Calculated properties

When HfVO4 (P4/nmm) is calculated with LAK, the density of states N(E) averaged over approximately E<sub>F</sub> ± 0.4 eV is 0.150 states/eV per atom, the spin polarisation of the electronic states near the Fermi level is 96.23 % and the maximum site-projected spin moment is 1.119 Bohr magnetons. We ran PET-OMat-S (machine-learned potential) on YNiAl4Si2 (R-3m) (remark: without LO-TO splitting) and found that its highest phonon wavenumber at q = 0 (without LO–TO splitting) is 342 cm^-1.